Computed values

[r²SCAN's bands fitted to HSE06's (with spin-orbit coupling)] NaTlO2 (R-3m), temperature: 600, bands: hse06, doping: 21: band gap of the bands used, in HSE06 with spin-orbit coupling, negative for an overlap = 1.80 eV
[DFT (r2SCAN)] Pb4Lu2O7 (P-42m): volume = 18.7 Å³/atom
[r²SCAN+rVV10] tetragonal Sn₂SbAs₃ (I4/mmm), (001)-oriented surface: work function = 4.37 eV
[HSEsol] wurtzite BAs: calculated band gap = 1.68 eV; vs experiment: BAs (cubic, F-43m): band gap = 1.81 eV
[Boltzmann equation in r²SCAN] tetragonal Ag₂CuAsS₄ (I4̄): share of the lattice thermal conductivity that is tunnelling between modes at 300 K by the Boltzmann equation in r2SCAN = 31.00 %, ratio of the best direction's lattice thermal conductivity to the worst's at 300 K by the Boltzmann equation in r2SCAN = 1.11, lattice thermal conductivity in its worst direction at 300 K by the Boltzmann equation in r2SCAN = 0.45 W/(m K), mean width of the phonons, as a share of their frequency, at 300 K by the Boltzmann equation in r2SCAN = 7.10 %, mean lattice thermal conductivity in r2SCAN at 300 K = 0.48 W/(m K)
[Boltzmann equation in PET-MAD, on a structure that the potential relaxed and DFT didn't] cubic SrThAs₂ (Fd3̄m), temperature: 300, grain: 50: share of the lattice thermal conductivity that is tunnelling between modes at 300 K by the Boltzmann equation in a learned potential = 3.11 %, share of the heat-carrying phonons' scattering that is by four-phonon collisions at 300 K by the Boltzmann equation in a learned potential = 6.4 %, free path beyond which half of the heat is carried at 300 K by the Boltzmann equation in a learned potential = 36.9 nm, lattice thermal conductivity along a at 300 K by the Boltzmann equation in a learned potential = 3.59 W/(m K), lattice thermal conductivity along b at 300 K by the Boltzmann equation in a learned potential = 3.59 W/(m K), lattice thermal conductivity along c at 300 K by the Boltzmann equation in a learned potential = 3.59 W/(m K)
[hybrid DFT (HSE06)] hexagonal Y₂CF₂ (P6₃mc): calculated band gap = 1.82 eV
[DFT (r2SCAN)] triclinic La₂Ga₃AlN₆ (P1): bulk modulus = 153 GPa